Simulation summary

| formula | symmetry | method | largest principal static electronic refractive index n(0) | WDD single-effective-oscillator energy Eo [eV] |
|---|---|---|---|---|
| monoclinic Sr3CaHf4O12 | Pm | r2SCAN with the gap of HSE06, with independent particles | 1.96 | 10.4 |
| NaGaW2O8 | C2/c | r2SCAN with the gap of HSE06, with independent particles | 1.83 | 10.0 |
| orthorhombic distrontium silicide | Pnma | r2SCAN with the gap of HSE06, with independent particles | 3.53 | 2.4 |
| rhombohedral PbTi(BO3)2 | R-3 | r2SCAN with the gap of HSE06, with independent particles | 2.10 | 7.7 |